Computed values

At the r2SCAN with spin-orbit coupling, self-consistent level, AuFeCs2F6 (Fm-3m, no. 225) shows a self-consistent r2SCAN magnetocrystalline anisotropy constant K of -0.18 MJ/m³ and a MAE per magnetic atom (r2SCAN, self-consistent) of -0.202 meV.
According to r2SCAN with spin-orbit coupling, self-consistent, CrRb3I5Cl (Amm2, no. 38) has a self-consistent r2SCAN magnetocrystalline anisotropy constant K of 0.42 MJ/m³ and a MAE per magnetic atom (r2SCAN, self-consistent) of 1.159 meV.
According to r2SCAN with spin-orbit coupling, self-consistent, MnTaGe (Pnma, no. 62) has a self-consistent r2SCAN magnetocrystalline anisotropy constant K of 1.46 MJ/m³ and a MAE per magnetic atom (r2SCAN, self-consistent) of 0.403 meV.
According to r2SCAN with spin-orbit coupling, self-consistent, NiMn (Pnma, no. 62) has a self-consistent r2SCAN magnetocrystalline anisotropy constant K of 0.11 MJ/m³ and a MAE per magnetic atom (r2SCAN, self-consistent) of 0.016 meV.
At the r2SCAN with spin-orbit coupling, self-consistent level, WScF6 (P4/m, no. 83) shows a self-consistent r2SCAN magnetocrystalline anisotropy constant K of 0.51 MJ/m³ and a MAE per magnetic atom (r2SCAN, self-consistent) of 0.418 meV.
At the r2SCAN with spin-orbit coupling, self-consistent level, CoHfAs2 (P-3m1, no. 164) shows a self-consistent r2SCAN magnetocrystalline anisotropy constant K of -1.61 MJ/m³ and a MAE per magnetic atom (r2SCAN, self-consistent) of -0.682 meV.
According to r2SCAN with spin-orbit coupling, self-consistent, WMnLiCl6 (P312, no. 149) has a self-consistent r2SCAN magnetocrystalline anisotropy constant K of 1.26 MJ/m³ and a MAE per magnetic atom (r2SCAN, self-consistent) of 0.800 meV.